Computed values

compound	case	method	remark	net Mo loading per cycle at T = 300 °C [atoms/nm²]
thermal atomic layer deposition of molybdenum on Mo(321) from Mo(ethylbenzene)2 with H2 as the co-reactant	doses: 10 Pa for 2 s then 100 Pa for 10 s, with 5 s purges, PhEt: ethylbenzene	a mean-field microkinetic model on optB88-vdW//rev-vdW-DF2 (worse than guessing on published processes)	this model missed its lab check; every site acts as a step edge in the model; the precursor already loosens a ligand as it lands; the model has no sink for the precursor's carbon, so any that stays limits growth; saturation is unsure, as dense layers rebuild the surface; no growth of Mo, with solid C favoured; that may be false, as this functional puts deposition too far uphill	0.00